Simulation summary

1. Ga2S4Zn in P-42m: DD-RSH-CAM with spin-orbit coupling computed excess of the least direct gap over the band gap by DD-RSH-CAM 0.00 eV
2. Hf3O8Si in P-43m: DD-RSH-CAM with spin-orbit coupling computed excess of the least direct gap over the band gap by DD-RSH-CAM 0.03 eV